DFT results

r2SCAN gives rocksaline MgWN2 (temperature: 1200, phases: crystal) a mean atomic volume of the crystalline phase from first-principles MD at 1200 K of 9.94 Å^3/atom.